Within HISS + one-dimensional multiphonon theory with HSE06 coupling, the point defect N_{Ga} in wurtzite GaN (P63mc, No. 186) (total magnetic moment 0 μB for q = 0 and 1 μB for q = -1, metastable configuration at q = 0) (remark: such values missed their lab check badly, and real capture can be far faster) is found to have an electron trapping cross-section at 300 K, direct multiphonon mechanism, trap charge 0 before capture of 5.2e-18 cm².

Within r2SCAN + one-dimensional multiphonon theory with HSE06 coupling, Re on Si's site in diamond cubic Si (Fd-3m) (net spin 2 μB at charge +1 and 1 μB at charge 0) (remark: one charge would lose its carrier to a band; other routes probably dominate; such values missed their lab check badly, and real capture can be far faster) is found to have a direct multiphonon hole capture cross-section at 300 K, charge state 0 of 7.4e-24 cm².

The point defect P_{N} in β-Si3N4 (N sublattice position coordinated by 3 Si atoms, mean separation 1.73 Å, total spin magnetization 1 μB (charge state +1), 0 μB (charge state 0), metastable state of the 0 defect) was studied in r2SCAN + one-dimensional multiphonon theory with HSE06 coupling (remark: one charge is never the lowest (negative U); such values missed their lab check badly, and real capture can be far faster), where its direct multiphonon hole capture cross-section at 300 K, charge state 0 equals 1.9e-16 cm².

Within r2SCAN + one-dimensional multiphonon theory with HSE06 coupling, the Sn_{In}–V_{O} complex in monoclinic InGaZnO4 (P2/m, No. 10) (with cation ordering, the In site having 6 O at 2.19 Å on average and the O site 1 Ga + 3 In at 2.15 Å on average, spin moment 0 μB at charge +3 and 1 μB at charge +2, metastable form taken at charge +2) (remark: one charge is never the lowest (negative U); the pair isn't bound at some charges; one vibration describes it poorly; from an extrapolated curve; near or past the s-wave limit, so it only shows fast capture; such values missed their lab check badly, and real capture can be far faster) is found to have an electron trapping cross-section at 300 K, direct multiphonon mechanism, trap charge +3 before capture of 1.3e-12 cm².

The Cl_{C}–V_{C} complex in 4H-SiC (h-site C next to h-site C, N↑ − N↓ equivalent to 1 μB with defect charge +2 and 0 μB with defect charge +1, not the ground-state form but a metastable one at charge +2) was studied in HISS + one-dimensional multiphonon theory with HSE06 coupling (remark: such values missed their lab check badly, and real capture can be far faster), where its direct multiphonon hole capture cross-section at 300 K, charge state +1 equals 1e-21 cm².

The point defect O_{i} in baddeleyite-type HfO2 (μ_tot(q = +2) = 0 μB, μ_tot(q = +1) = 1 μB) was studied in HSE06 + one-dimensional multiphonon theory (remark: a lower electronic state was found; the carrier changes its orbital on the way; the host also self-traps holes; such values missed their lab check badly, and real capture can be far faster), where its direct multiphonon hole capture cross-section at 300 K, charge state +1 equals 3.7e-20 cm², its direct multiphonon hole capture cross-section at 150 K, charge state +1 equals 6.8e-23 cm², its direct multiphonon hole capture cross-section at 450 K, charge state +1 equals 6.1e-19 cm², its direct multiphonon hole capture coefficient at 300 K for the defect in charge state +1 equals 2.5e-13 cm³/s and its apparent activation energy Eσ for hole capture at charge +1, from the cross-section near 300 K equals 0.20 eV.

Within DD-r2SCAN + one-dimensional multiphonon theory with HSE06 coupling, the point defect Mo_{Zr} in baddeleyite (ZrO2) (μ_tot(q = +1) = 1 μB, μ_tot(q = 0) = 2 μB) (remark: from an extrapolated curve; other routes probably dominate; such values missed their lab check badly, and real capture can be far faster) is found to have an electron trapping cross-section at 300 K, direct multiphonon mechanism, trap charge +1 before capture of 2e-22 cm².

Within r2SCAN + one-dimensional multiphonon theory with HSE06 coupling, As on O's site in beta-Ga2O3 (C2/m) (on the O site with 3 Ga neighbours at a mean 1.91 Å, net spin 0 μB at charge +1 and 1 μB at charge 0, in a metastable form at charge +1) (remark: a lower electronic state was found; one charge is never the lowest (negative U); one vibration describes it poorly; the host also self-traps holes; such values missed their lab check badly, and real capture can be far faster) is found to have a direct multiphonon hole capture cross-section at 300 K, charge state 0 of 3.1e-18 cm².

The point defect Mg_{Si} in alpha-quartz SiO2 (P3221, No. 154) (μ_tot(q = -1) = 1 μB, μ_tot(q = -2) = 0 μB) was studied in r2SCAN + one-dimensional multiphonon theory with HSE06 coupling (remark: from an extrapolated curve; other routes probably dominate; such values missed their lab check badly, and real capture can be far faster), where its direct multiphonon hole capture cross-section at 300 K, charge state -2 equals 1.5e-20 cm².

Within HISS + one-dimensional multiphonon theory with HSE06 coupling, the Ga_{Si}–V_{Si} complex in zinc-blende Si0.5Ge0.5 (atomically ordered alloy, net magnetization 1 μB/cell (q = -2), 0 μB/cell (q = -3)) (remark: the same atoms are lower as another defect; the pair isn't bound at some charges; such values missed their lab check badly, and real capture can be far faster) is found to have an electron trapping cross-section at 300 K, direct multiphonon mechanism, trap charge -2 before capture of 1.8e-18 cm².